Simulation summary

Formula & Symmetry & System & Functional & Remark & Result & measured \\
\hline
CaAu2Si2 & I4/mmm & - & DFT (LDA) & - & density of states within about 0.2 eV of the Fermi level 0.281 states/eV per atom & - \\
La2MnIr3As4 & P-4m2 & - & SOGGA & - & density of states within about 0.2 eV of the Fermi level 0.480 states/eV per atom; spin polarisation near the Fermi level 14.71 %; largest spin moment on one atom 3.339 μB & - \\
alpha-As & - & at p = 0.5 GPa & LDA+SOC & - & density of states within about 0.2 eV of the Fermi level 0.095 states/eV per atom & - \\
V2CrFe & Fm-3m & on the lattice of V2MoFe & DFT-PBEsol & - & density of states within about 0.2 eV of the Fermi level 0.573 states/eV per atom; shear modulus (Hill average) 88.84 GPa; Young's modulus (Hill average) 227.3 GPa; elastic constant C11 374.4 GPa; elastic constant C12 70.51 GPa; elastic constant C44 61.07 GPa & - \\
In$_{3}$Sc$_{4}$Te & Cmmm, orthorhombic & - & DFT-PBEsol & - & density of states within about 0.2 eV of the Fermi level 0.707 states/eV per atom & - \\
SbGa2NAs2 & Imm2 & - & DFT-r2SCAN & - & density of states within about 0.2 eV of the Fermi level 0.288 states/eV per atom & - \\
MoRh2Al5 & Cm & - & DFT-r2SCAN & - & density of states within about 0.2 eV of the Fermi level 0.392 states/eV per atom & - \\
MoZrTi$_{2}$C$_{4}$ & C2/m, monoclinic & - & DFT-PBEsol & - & density of states within about 0.2 eV of the Fermi level 0.337 states/eV per atom; shear modulus (Hill average) 194.5 GPa; Young's modulus (Hill average) 473.6 GPa; Poisson's ratio (Hill average) 0.218; longitudinal speed of sound in a polycrystal 9.115 km/s; transverse speed of sound in a polycrystal 5.475 km/s & - \\
FeCSi & C2/m, monoclinic & in the FeBSi lattice & DFT-PBEsol & - & density of states within about 0.2 eV of the Fermi level 0.645 states/eV per atom; spin polarisation near the Fermi level -47.13 %; largest spin moment on one atom 0.424 μB & - \\
Co$_{5}$Y & P6/mmm, hexagonal & - & DFT-PBEsol & - & density of states within about 0.2 eV of the Fermi level 1.515 states/eV per atom; spin polarisation near the Fermi level -78.19 %; largest spin moment on one atom 1.565 μB & ordered moment 1.74 μB (CaCu5 type, for Co, neutron diffraction) \\
cubic perovskite NbCaO$_{3}$ & Pm$\bar{3}$m, cubic & - & DFT-PBEsol & - & density of states within about 0.2 eV of the Fermi level 0.235 states/eV per atom; shear modulus (Hill average) 65.78 GPa; Young's modulus (Hill average) 177.2 GPa; elastic constant C11 391.2 GPa; elastic constant C12 93.10 GPa; elastic constant C44 35.27 GPa & - \\
δ′-NbN & P63/mmc & +2.25% shear strain between [0001] and [1-100] & DFT-PBEsol & - & density of states within about 0.2 eV of the Fermi level 0.208 states/eV per atom; mean Fermi velocity 4.697 10⁵ m/s; energy relative to the unstrained cell 3.492 meV/atom; shear stress 4.769 GPa & - \\
Pd$_{6}$CoTa & P$\bar{6}$m2, hexagonal & - & HSEsol & doubtful: the run may have ended in a false, metastable or unconverged electronic or spin state & density of states within about 0.2 eV of the Fermi level 0.427 states/eV per atom; spin polarisation near the Fermi level -45.35 % & - \\
In$_{2}$Si & Fm$\bar{3}$m, cubic & - & DFT (LDA) & doubtful & density of states within about 0.2 eV of the Fermi level 0.214 states/eV per atom & - \\
Ni$_{3}$FeMn$_{2}$ & P4/mmm, tetragonal & - & mBEEF & - & density of states within about 0.2 eV of the Fermi level 0.581 states/eV per atom; spin polarisation near the Fermi level -30.73 %; largest spin moment on one atom 3.458 μB & - \\
RhCo$_{4}$ & I4/m, tetragonal & - & optPBE-vdW & - & density of states within about 0.2 eV of the Fermi level 1.272 states/eV per atom; spin polarisation near the Fermi level -66.98 %; largest spin moment on one atom 1.739 μB & - \\
Fe & Fm$\bar{3}$m, cubic & uniaxial strain ∥ [111]: +1.5% & DFT-r2SCAN & - & density of states within about 0.2 eV of the Fermi level 0.825 states/eV per atom; mean Fermi velocity 4.409 10⁵ m/s; spin polarisation near the Fermi level -67.56 % & - \\
Mg3RuAu2 & P4/mmm & - & DFT (LDA) & - & density of states within about 0.2 eV of the Fermi level 0.564 states/eV per atom & - \\
NiSi & Pmmn & - & DFT-HSE06 & - & density of states within about 0.2 eV of the Fermi level 0.186 states/eV per atom; mean Fermi velocity 8.411 10⁵ m/s & - \\
Co7Pt & Fmm2 & on the lattice of Ru7Pt & DFT-PBEsol & - & density of states within about 0.2 eV of the Fermi level 1.088 states/eV per atom; spin polarisation near the Fermi level -69.70 %; largest spin moment on one atom 1.855 μB & - \\
Sc2Mn2CSi2 & C2/m & spins ferromagnetic & rMS-RPBEl & - & density of states within about 0.2 eV of the Fermi level 0.520 states/eV per atom; spin polarisation near the Fermi level 20.70 %; largest spin moment on one atom 1.361 μB & - \\
Mo$_{4}$Ti$_{5}$ & P$\bar{3}$m1, trigonal & -2.4% isotropic strain within the (10$\bar{1}$0) plane & HSE03 & - & density of states within about 0.2 eV of the Fermi level 0.857 states/eV per atom; energy relative to the unstrained cell 15.95 meV/atom; mean in-plane stress, positive in tension -6.494 GPa & - \\
Ni$_{3}$Y$_{2}$ & Cmce, orthorhombic & - & DFT-PBEsol & - & density of states within about 0.2 eV of the Fermi level 0.725 states/eV per atom; shear modulus (Hill average) 29.69 GPa; Young's modulus (Hill average) 81.73 GPa; Poisson's ratio (Hill average) 0.376; longitudinal speed of sound in a polycrystal 4.635 km/s; transverse speed of sound in a polycrystal 2.063 km/s & - \\
Li$_{7}$Rh & Fm$\bar{3}$m, cubic & under +3.38% shear between [001] and [110] & DFT-HSE06 & - & density of states within about 0.2 eV of the Fermi level 0.318 states/eV per atom; energy relative to the unstrained cell 0.636 meV/atom; shear stress 0.460 GPa & - \\
AlPdNi$_{2}$ & P4/mmm, tetragonal & - & DFT (LDA) & - & density of states within about 0.2 eV of the Fermi level 1.106 states/eV per atom; mean Fermi velocity 2.423 10⁵ m/s; largest spin moment on one atom 0.000 μB & - \\
Ag$_{2}$AuPt & R$\bar{3}$m, rhombohedral & - & DFT-PBEsol & - & density of states within about 0.2 eV of the Fermi level 0.339 states/eV per atom; mean Fermi velocity 9.541 10⁵ m/s & - \\
GaNi$_{6}$Mn & P4/mmm, tetragonal & - & WC & - & density of states within about 0.2 eV of the Fermi level 0.909 states/eV per atom; spin polarisation near the Fermi level -19.69 %; largest spin moment on one atom 2.974 μB & - \\
AuCoBa$_{2}$N & P4/mmm, tetragonal & - & DFT-r2SCAN & - & density of states within about 0.2 eV of the Fermi level 0.447 states/eV per atom & - \\
InB$_{3}$N$_{3}$P & Amm2, orthorhombic & at p = 2 GPa & DFT-PBEsol & - & density of states within about 0.2 eV of the Fermi level 0.315 states/eV per atom & - \\
IrTiY$_{2}$Si$_{2}$ & P$\bar{4}$m2, tetragonal & - & DFT-HSE06 & - & density of states within about 0.2 eV of the Fermi level 0.258 states/eV per atom; spin polarisation near the Fermi level 54.99 %; largest spin moment on one atom 0.442 μB & - \\
HgPdY & P$\bar{6}$2m, hexagonal & in the YPdTl lattice & DFT-PBEsol & - & density of states within about 0.2 eV of the Fermi level 0.756 states/eV per atom & - \\
Sn$_{2}$Ru & I4/mcm, tetragonal & - & DFT-r2SCAN & - & density of states within about 0.2 eV of the Fermi level 0.602 states/eV per atom & - \\